{"formula": "HfCl4 adsorbed on fluorinated wurtzite ZnO(0001), with 5.6 bridging F per nm²", "case": "coverage 0.92 per nm², intact", "xc": "HSE06-D3//r²SCAN+rVV10", "remark": "not checked against measurements; the slab has an unscreened polarization field; a bond of the surface opens", "adsorption energy, defined as E(adsorbate/surface) − E(surface) − E(free adsorbate) [eV]": -3.15}